DFT results

DD-PBE0 on HSE06 geometries gives Ir on Zr's site in monoclinic ZrO2 (P21/c) (charge +3, spin 2, about C1 symmetry, nucleus: Ir with 6 O at 1.86 to 2.00 Å, part of the defect and with the most spin) (remark: transition-metal guests' couplings missed their lab check; the orbital term is left out, and may be large; the isotropic part lacks core polarization) an anisotropic ¹⁹³Ir hyperfine constant b (A∥ = a + 2b) of 0.62 MHz.

DFT-HSE06 predicts that a Si atom (bonded to 3 O at 1.61 to 1.72 Å; 1.4 Å from the defect's centre; 6.5 Å into the amorphous SiO2 from the other interface) at an O vacancy (charge 0; 5.9 Å into the amorphous SiO2 from the interface) in a stack of amorphous Al<sub>2</sub>O<sub>3</sub>/amorphous SiO<sub>2</sub> heterostructure (remark: one small model of the interface) has a silicon partial atomic charge (IAO scheme, ground state) of 1.37 e.

r2SCAN on HSE06 geometries predicts that a vanadium substitutional on Hf in hafnon (HfSiO<sub>4</sub>) (charge -2, spin 3/2, about C2v symmetry, nucleus: O with 1 Si at 1.60 Å, 1 Hf at 2.16 Å and 1 V at 2.22 Å, 2.22 Å from the atom with the most spin, mean of 2 alike) (remark: in a test radical the isotropic part was over 25% off the all-electron value) has an isotropic hyperfine parameter a for ¹⁷O of -7.70 MHz and an anisotropic part b of the ¹⁷O hyperfine interaction (A∥ = a<sub>iso</sub> + 2b) of -0.63 MHz.

r2SCAN ΔSCF on r2SCAN+rVV10 geometries predicts that a surface Ta atom (bonded to H and 10 Ta, and to N of the adsorbate; 0.1 Å above the adsorbate-free surface's top heavy atom) beside the adsorbed product of the step NH2* → NH* + H* (earlier: NH2 is adsorbed alone) on adsorbate-free Ta (110) facet (areal coverage of 0.81 per square nanometer) (remark: the product may have lower forms) has a Ta 4f7/2 core-level binding energy relative to E<sub>F</sub> (calibrated against one experimental peak) of 22.21 eV, a XPS chemical shift of Ta 4f7/2 from the substrate component of 0.64 eV, an initial-state term of ΔE<sub>B</sub>(Ta 4f7/2) relative to the substrate line of 0.76 eV and a core-hole screening contribution to the Ta 4f7/2 BE shift relative to the substrate signal of -0.12 eV.

RPBE//rev-vdW-DF2 predicts that SiHBr<sub>2</sub> adsorbed on tetragonal MoSi<sub>2</sub>(110) with mixed Mo/Si termination (remark: the same calculation in rev-vdW-DF2 missed its lab check; some starts fell apart, so it may be short-lived) has a ΔE<sub>form</sub> with HBr, SiH<sub>4</sub> and H<sub>2</sub> gases as the energy reference of -2.19 eV.

rev-vdW-DF2 gives the band of the antisymmetric C-H stretch of CH3 bonded to N (the lower in wavenumber of 2 such; 2 modes per cell) at the reacting site after the step Si-H* + Mo(NtBu)2(NMe2)2 → Si-Mo(NtBu)2(NMe2)* + HNMe2 on H-saturated Si(100)-2×1 (two H per dimer, one on each Si) (cell area 1.2 nm²) (remark: not checked against measurements; the product may have lower forms) an absolute IR intensity A per cell (E-field perpendicular to the surface) of 11 km/mol.

DD-PBE0 on HSE06 geometries gives a vanadium substitutional on Si neighboring a F substitutional on C in 4H-SiC (P6<sub>3</sub>mc) (4H polytype, charge -1, spin 3/2, on the hexagonal site of Si and the quasi-cubic site of C, about Cs symmetry, nucleus: Si with 4 C at 1.84 to 1.91 Å, 3.08 Å from the atom with the most spin, mean of 2 alike) a Voronoi atomic spin population ρ of 0.031 electrons.

DFT-PBEsol gives the band of the rock of NH2 bonded to Si (the lower in wavenumber of 2 such; 2 modes per cell) at the reacting site after the step N-H* + HfCl4 → N-HfCl3* + HCl on (10-10) surface of β-Si<sub>3</sub>N<sub>4</sub> bearing 4.5 NH<sub>2</sub> and 4.5 NH per square nanometer (cell area 1.3 nm²) (remark: such values missed their lab check in r2SCAN+rVV10; the product may have lower forms; less sure, as it couples to atoms that were held) an ω<sub>harm</sub> (intensity-weighted mean) of 850 cm⁻¹.

DFT-r2SCAN predicts that InAlP<sub>2</sub> in the P-4m2 structure with 12.5% Be occupancy of the Al sublattice (1.4×10²¹ cm⁻³) (ordered alloy phase, periodic dopants in the neutral charge state, undoped r2SCAN lattice vectors, spin-orbit effects omitted) (remark: not checked against measurements) has a rigid-band Fermi energy measured downward from the valence band edge of the dopant-free host at matched hole density of 0.297 eV and an electronic density of states at E<sub>F</sub> from the undoped band structure, held rigid with the same number of valence band holes of 9.4e+21 per eV per cm³.

RPBE ΔSCF on r2SCAN+rVV10 geometries gives an F atom (bonded to C, and to Ta of the surface) of intact adsorbed hexafluorobutadiene on clean, distorted cubic TaN(100) surface (areal coverage of 0.65 per square nanometer) (remark: its lab check passed, but had no case like this; the thin slab distorts; the surface is metastable, as it has a lower form; the slab is probably too thin, so it may be 0.4 eV off; at best metastable, as a reacted form is lower) a F 1s core-level binding energy relative to E<sub>F</sub> (calibrated against one experimental peak) of 686.40 eV.

r2SCAN with HSE06 band edges gives the point defect Zr<sub>Ga</sub> in Ga<sub>3</sub>AlP<sub>4</sub> (P-43m) (chemically ordered alloy, elemental reservoirs (Δμ<sub>i</sub> = 0 for all species)) (remark: not checked against measurements) a defect formation energy E^f for a mid-gap Fermi level of 0.55 eV and a lowest-formation-energy charge state at midgap of 1 e.

PBEsol on rescaled r2SCAN geometries gives a freestanding [2-1-10]-oriented nanowire, 0.65 nm in diameter, of VSi<sub>2</sub> (P6<sub>2</sub>22) (longitudinal transport at 300 K, one 12-atom V<sub>4</sub>Si<sub>8</sub> unit per period) (remark: not checked against measurements; partly reconstructed from the ideal cut; functionals differ widely on its moments) a G<sub>ball</sub> of 3.01 G₀, a ballistic electrical conductance divided by cross-section area of 0.707 ×10¹⁵ S/m², a ballistic G/A as a fraction of the bulk value of 1.64, a (σ/τ)/(σ/τ)_bulk at equal constant τ of 2.12 and a majority-spin ballistic conductance fraction G<sub>maj</sub>/(G<sub>maj</sub> + G<sub>min</sub>) of 54 %.